Computed values

clean InSb(110) surface, neutral Si atom on In's site, surface cell area 1.80 nm² / r2SCAN+rVV10 / Bader partial charge on silicon in the outermost atomic layer: 0.06 e / Bader charge of Si in the second atomic layer: 0.16 e / net Bader charge on the Si atom in the third atomic layer: 0.18 e / Bader charge of Si in layer 4: 0.18 e / Bader atomic charge of Si in layer 6: 0.18 e